Simulation summary

Ba6CsO18Ru4Ti [P-3m1] | r2SCAN+rVV10 | calculated bandgap energy: 0.00 eV